Calculated properties

A 2D sheet of monoclinic Hf2TiTe6 (space group C2/m) (number of layers: 1) was studied in r²SCAN+D3(BJ), where its density of states within about 0.2 eV of the Fermi energy equals 0.290 states/eV per atom.
The (10-10) facet of trigonal ordered Ba0.5Sr0.5 (space group P-3m1) (14.7 Å thick layer) was studied in MS0, where its density of states within about 0.2 eV of the Fermi energy equals 1.703 states/eV per atom.
Within hybrid DFT (HSE06), a (110) surface slab of TiNbVIr (approximately 13 Å thick, with Pt on the outermost Ir sites) is found to have a density of states within about 0.2 eV of the Fermi energy of 0.571 states/eV per atom.
Within hybrid DFT (HSE06), the (110) facet of tetragonal Ca5PdAu4 (space group P4/mmm) (10.0 Å thick layer) is found to have a density of states within about 0.2 eV of the Fermi energy of 0.470 states/eV per atom.
A (001) surface slab of Au2Cu3 (approximately 15 Å thick, with Ag on the outermost Au sites) was studied in MS0, where its density of states within about 0.2 eV of the Fermi energy equals 0.319 states/eV per atom.
Within HSEsol, the (001) surface of BaAg4Sb2 (space group P42/mnm) (11.2 Å film) is found to have a density of states within about 0.2 eV of the Fermi energy of 0.202 states/eV per atom.
Within HSE12s, a (001) surface slab of Mg2Pd2Ga3 (thickness ≈ 12 Å, indices referred to the ordered cell, Zn substituted for the outermost Ga) (remark: doubtful) is found to have a density of states within about 0.2 eV of the Fermi energy of 0.278 states/eV per atom.
Within vdW-DF3-opt1, the (100) facet of monoclinic Zr2PtGe (space group P2_1/m) (10.2 Å thick layer) is found to have a density of states within about 0.2 eV of the Fermi energy of 0.731 states/eV per atom.
Within DFT (r2SCAN), tetragonal ZrMn2B2 (space group I4/mmm) is found to have a density of states within about 0.2 eV of the Fermi energy of 0.550 states/eV per atom, a spin polarization near the Fermi level of 12.08 % and a largest local spin magnetic moment μ_spin of 2.025 μ_B.
The (110) facet of cubic MgYPdAg (space group F-43m) (21.6 Å thick layer) was studied in rVV10, where its density of states within about 0.2 eV of the Fermi energy equals 0.657 states/eV per atom.
Within SG4, the (100) facet of tetragonal YPd2Sn2 (space group P4/nmm) (8.8 Å thick layer) is found to have a density of states within about 0.2 eV of the Fermi energy of 0.567 states/eV per atom.
monoclinic WCr5 (space group C2/m) was studied in hybrid DFT (HSE06), where its density of states within about 0.2 eV of the Fermi energy equals 0.416 states/eV per atom.
The (110) facet of tetragonal HfZr2Cu (space group P4/mmm) (4.4 Å thick layer) was studied in r²SCAN+D3(BJ)-ATM+SOC, where its density of states within about 0.2 eV of the Fermi energy equals 0.921 states/eV per atom.
orthorhombic SrMgGe3 (space group Cmcm) was studied in hybrid DFT (HSE06), where its density of states within about 0.2 eV of the Fermi energy equals 0.272 states/eV per atom.
Within hybrid DFT (HSE06), the (10-11) facet of rhombohedral Ir4Ni (space group R-3m) (4.6 Å thick layer) is found to have a density of states within about 0.2 eV of the Fermi energy of 0.893 states/eV per atom.
A 2D sheet of rhombohedral Hf2PSe2 (space group R-3m) (2 ML) was studied in HSE06+D3(BJ), where its density of states within about 0.2 eV of the Fermi energy equals 0.244 states/eV per atom.
Within vdW-DF3-opt2, a 2D sheet of rhombohedral Ti2PS2 (space group R-3m) (3 ML) is found to have a density of states within about 0.2 eV of the Fermi energy of 0.466 states/eV per atom.
Within HSE12+SOC, the (001) facet of orthorhombic WMo2Si6 (space group Fmmm) (6.8 Å thick layer) is found to have a density of states within about 0.2 eV of the Fermi energy of 0.326 states/eV per atom.
The (10-10) facet of hexagonal Sc6RuP2 (space group P-62m) (18.5 Å thick layer) was studied in DFT-LDA, where its density of states within about 0.2 eV of the Fermi energy equals 1.088 states/eV per atom.
Within r²SCAN+SOC, BaTiPt (space group P4/nmm) is found to have a density of states within about 0.2 eV of the Fermi energy of 1.146 states/eV per atom.
The (100) surface of BaPt4Si4 (space group I4/m) (4.2 Å film) was studied in r²SCAN+SOC, where its density of states within about 0.2 eV of the Fermi energy equals 0.516 states/eV per atom.
Within r²SCAN+SOC, the (100) surface of ZrTa2WC4 (space group I-4m2) (6.7 Å film) is found to have a density of states within about 0.2 eV of the Fermi energy of 0.321 states/eV per atom.
Within DFT (r2SCAN), the (010) facet of triclinic Pd4Au7 (space group P-1) (9.7 Å thick layer) is found to have a density of states within about 0.2 eV of the Fermi energy of 0.370 states/eV per atom.
The (110) facet of tetragonal VPd2Au2 (space group I4/mmm) (3.9 Å thick layer) was studied in optB88-vdW, where its density of states within about 0.2 eV of the Fermi energy equals 0.981 states/eV per atom.